Simulation summary

GGA-PBEsol run on Cd2Mn3O8 (space group C2/m), (110) surface, 10.0 Å film (remark: not the ground state) finished: largest atomic spin magnetic moment = 2.561 Bohr magnetons
r²SCAN run on CoSeS(001) slab (space group P213, no. 198), 5.6 Å film finished: largest atomic spin magnetic moment = 1.069 Bohr magnetons
r²SCAN run on YNiO3(001) slab (space group Pnma, no. 62), 7.7 Å film finished: largest atomic spin magnetic moment = 1.024 Bohr magnetons
HSE06 run on CaMnF6 (space group C2/m) finished: largest atomic spin magnetic moment = 2.644 Bohr magnetons
HSE03 run on NaLiCuF6(11-20) slab (space group P312, no. 149), 7.5 Å film finished: largest atomic spin magnetic moment = 1.298 Bohr magnetons
r²SCAN run on In15FeP16 (space group I-43m, no. 217) finished: largest atomic spin magnetic moment = 3.602 Bohr magnetons
r2SCAN+rVV10 run on Sr2FeAuO6 (space group R-3, no. 148) (remark: not the ground state) finished: largest atomic spin magnetic moment = 3.813 Bohr magnetons
r2SCAN+rVV10 run on double perovskite La2FeCoO6(11-20) slab (space group R-3, no. 148), 5.4 Å film finished: largest atomic spin magnetic moment = 3.671 Bohr magnetons